First-principles data

compound & space group & functional & remark & effective mass of electrons [m0] \\
\hline
C$_4$H$_9$Cl$_2$F$_3$O$_3$PSSb & P2$_1$/c, #14 & r2SCAN+D3(BJ)-ATM & doubtful: the cell isn't fully relaxed & 2.87 \\